DFT results

Au2AgGa (No. 82) by DFT (PBEsol) → energy of formation -0.12 eV per atom
YFe10Ge2 (No. 139) by r2SCAN meta-GGA → energy of formation -0.14 eV per atom
AlSnTaO6 (No. 150) by r²SCAN+rVV10 → energy of formation -2.75 eV per atom
Hf2CO2 (No. 11) by r²SCAN+rVV10 → energy of formation -2.67 eV per atom
Sr2RuNbO6 (No. 98) by r2SCAN meta-GGA → energy of formation -2.67 eV per atom
Cu2FeAlRh2O7 (No. 160) by r²SCAN+U+rVV10 → energy of formation -1.43 eV per atom
Cd4AlPTe4 (No. 216) by r²SCAN+rVV10 → energy of formation -0.32 eV per atom
MnSnS2 (No. 15) by r²SCAN+rVV10 → energy of formation -0.74 eV per atom